DFT results

Calculations on the orthorhombic GeNi(100) surface [Pnma, orthorhombic] (5.3 Å film) with PBEsol yield a mean distance to the nearest neighbour of 2.326 Å, a distance between the film's outermost nuclei of 4.748 Å and a shortest distance between two atoms of 2.290 Å.
With PBE, we obtain for O substituting for N (O_N) in MoN [P6_3/mmc, hexagonal] (25% O) a density of states within about 0.4 eV of the Fermi level of 0.593 states/eV per atom.
Calculations on neutral O in an interstitial position (O_i) in ordered Hf0.25Ti0.75N [Pm-3m, cubic] (32-atom cell, from the pure elements) with PBE (remark: doubtful: it includes the strain energy of another functional's geometry) yield a formation energy of 1.40 eV.
With r2SCAN, we obtain for Sb substituting for Sn (Sb_Sn) in ordered Sn0.5Ge0.25Si0.25O2 [C2, monoclinic] (1 in 4) a computed widest gap near the Fermi level of 1.513 eV and a computed gap between filled and empty levels of 0.695 eV.